1. interstitial O in amorphous In-Ga-Zn oxide (In:Ga:Zn = 1:3:2), mean over 3 sites with 1 In + 1 Ga + 1 Zn around the defect's anion: HSE06 (remark: a learned potential made the glass; not checked against measurements; it may sooner change its charge at some sites; a lower hop is often missed) lowest single-hop barrier (charge -2, the spare oxide ion moves on) 1.01 eV
2. oxygen vacancy in amorphous In–Si–O (In:Si = 14:1), mean for 19 oxygen sites, each surrounded by 4 In: HSE06 (remark: a learned potential made the glass; not checked against measurements) lowest vacancy hopping barrier for a single hop in the +2 charge state 0.59 eV
3. interstitial H in a non-crystalline In-Sn-Zn mixed oxide (In:Sn:Zn = 4:1:1 by moles of metal), mean over 6 sites with 3 In around the hydroxyl's O: HSE06 (remark: a learned potential made the glass; not checked against measurements) minimum single-hop proton migration barrier to another O, q = +1 0.54 eV
4. O-site F dopant in amorphous InGaZnO (In/Ga/Zn = 2/1/1), average over sites: DD-PBE0 (remark: a learned potential made the glass; not checked against measurements; a lower hop is often missed; one hop doesn't show how mobile it is) minimum single-hop activation energy for F migration, q = +1 1.89 eV
5. oxygen interstitial (O_i) in amorphous Ga-Zn oxide with Ga:Zn = 2:1, average over sites: DD-PBE0 (remark: a learned potential made the glass; not checked against measurements; it may sooner change its charge at most sites; a lower hop is often missed) lowest single-hop barrier (charge 0, the O-O bond passes to another pair of O) 1.51 eV
6. O-site F dopant in amorphous InGaZnO (In/Ga/Zn = 1/3/6), average over sites: HSE06 (remark: a learned potential made the glass; not checked against measurements; a lower hop is often missed; one hop doesn't show how mobile it is) minimum single-hop activation energy for F migration, q = +1 1.37 eV